| Formula | System | Method | Remark | Result |
|---|---|---|---|---|
| NH3 adsorbed on the (111) surface of iridium precovered with 1.9 hfac per nm² | 1.61 nm² cell, hfac: hexafluoroacetylacetonate | rev-vdW-DF2 | - | q_ads (Bader) 0.28 e; adsorption-induced work function change -0.39 eV; highest harmonic vibrational frequency of the adsorbate 3409 1/cm |
| O* on Si-terminated Mo3Si(110) with C preadsorbed at a coverage of 11.1 nm⁻² | in-plane cell area 1.35 nm² | rev-vdW-DF2 | the surface itself rearranges; the layer rearranges into a lower form than its reference; may include a further rebuilding of the surface | q_ads (Bader) -1.38 e; adsorption-induced work function change 0.02 eV; highest harmonic vibrational frequency of the adsorbate 652 1/cm |
| Rh(acac)3 adsorbed on Rh(111) precovered with 15.9 Zn per nm² | 1.57 nm² cell, acac: acetylacetonate | rev-vdW-DF2 | - | q_ads (Bader) -0.08 e; adsorption-induced work function change -0.30 eV; highest harmonic vibrational frequency of the adsorbate 3111 1/cm |
| SiH3SiH2 adsorbed on Mo(110) precovered with 2.3 acac per nm² | 1.75 nm² cell, acac: acetylacetonate | rev-vdW-DF2 | an adsorbed state may be short-lived; the layer has a lower arrangement that the search missed | q_ads (Bader) -0.60 e; adsorption-induced work function change 0.04 eV; highest harmonic vibrational frequency of the adsorbate 2144 1/cm |
| RuCp2 adsorbed on Ru(10-15) precovered with 8.9 NH per nm² | in-plane cell area 1.69 nm² | rev-vdW-DF2 | - | q_ads (Bader) -0.04 e; adsorption-induced work function change -0.17 eV; highest harmonic vibrational frequency of the adsorbate 3147 1/cm |
| CH3N(CH3)CH2C(CH3)O adsorbed on Ni-terminated δ-Ni2Si(100) (axes b < a < c) precovered with 15.3 Si per nm² | 1.05 nm² cell | rev-vdW-DF2 | the surface itself rearranges | q_ads (Bader) -1.41 e; adsorption-induced work function change -0.95 eV; highest harmonic vibrational frequency of the adsorbate 3052 1/cm |
| Si3H8 on Co/Si-terminated CoSi(100) + 0.6 iPr-dad/nm² precoverage | 1.56 nm² cell, iPr-dad: 1,4-diisopropyl-1,4-diazabutadiene | rev-vdW-DF2 | an adsorbate has partly split; an adsorbed state may be short-lived; it may split as it lands | q_ads (Bader) -0.12 e; adsorption-induced work function change 0.21 eV; highest harmonic vibrational frequency of the adsorbate 2114 1/cm |
| SiH3SiH2SiH2 on the Si-terminated IrSi(011) surface (axes b < a < c) with a precoverage of 7.6 Si per nm² | in-plane cell area 1.57 nm² | rev-vdW-DF2 | - | q_ads (Bader) 0.07 e; adsorption-induced work function change -0.07 eV; highest harmonic vibrational frequency of the adsorbate 2143 1/cm |
| PtCl2(CO)2 adsorbed on Si-terminated PtSi(011) (axes b < a < c) carrying 2.5 preadsorbed H per nm² | in-plane cell area 1.58 nm² | rev-vdW-DF2 | a pose with a barely broken bond is lower; an adsorbed state may be short-lived; it may split as it lands | q_ads (Bader) -1.34 e; adsorption-induced work function change 0.33 eV; highest harmonic vibrational frequency of the adsorbate 2067 1/cm |
| CH3C(CH3)NCHCH/Ni2Al3(10-11) (Al-terminated) | - | rev-vdW-DF2 | - | q_ads (Bader) -2.29 e; Δφ on adsorption at 1.21 nm² per adsorbate -0.29 eV; highest harmonic vibrational frequency of the adsorbate 2988 1/cm |
| acetic acid adsorbed on diamond(111), with one H on each top C atom | undissociated, 1.14 molecules/nm² | r2SCAN+rVV10 | - | adsorbate net charge from Bader analysis -0.02 e; vacuum level shift ΔE_vac due to adsorption -0.14 eV |
| SiFI on Co/Si-terminated CoSi2(110) | - | rev-vdW-DF2 | - | q_ads (Bader) 0.08 e; Δφ on adsorption at 1.21 nm² per adsorbate -0.07 eV; highest harmonic vibrational frequency of the adsorbate 841 1/cm |
| Al(CH3)2 adsorbed on Al-terminated RuAl(100) with 3.1 Cp groups per nm² adsorbed beforehand | in-plane cell area 1.61 nm² | rev-vdW-DF2 | an adsorbed state may be short-lived | q_ads (Bader) 0.78 e; adsorption-induced work function change -0.21 eV; highest harmonic vibrational frequency of the adsorbate 2998 1/cm |
| Ni(CH2CHCH2)Cp adsorbed on Ni/Si-terminated NiSi(111) precovered with 1.7 CH2CHCH2 per nm² | in-plane cell area 1.16 nm² | rev-vdW-DF2 | - | q_ads (Bader) -1.02 e; adsorption-induced work function change 0.09 eV; highest harmonic vibrational frequency of the adsorbate 3125 1/cm |
| EtSH adsorbed on α-cristobalite SiO2(101) with 4.9 Si-H per nm² | undissociated, 0.61 molecules/nm² | r2SCAN+rVV10 | - | adsorbate net charge from Bader analysis 0.01 e; vacuum level shift ΔE_vac due to adsorption -0.02 eV |
| C2H4 adsorbed on the Al(CH3)-precovered (4.0 nm⁻²), Al/Rh-terminated RhAl(110) surface | in-plane cell area 1.01 nm² | rev-vdW-DF2 | the layer rearranges into a lower form than its reference | q_ads (Bader) -0.22 e; adsorption-induced work function change -0.19 eV; highest harmonic vibrational frequency of the adsorbate 3080 1/cm |